Calculated properties

- 4H-SiC, complex of silicon-site boron and silicon-site aluminum, 4H polytype, charge -1, spin 1/2, on the hexagonal site of Si and the quasi-cubic site of Si, about Cs symmetry, nucleus: C with 4 Si at 1.88 to 1.89 Å, 2.95 Å from the atom with the most spin: PBEsol on HSE06 geometries A_iso(¹³C) 9.74 MHz, ¹³C anisotropic hyperfine parameter b (A∥ = a + 2b) 4.04 MHz, spin density integrated over the atom's Voronoi cell 0.038 electrons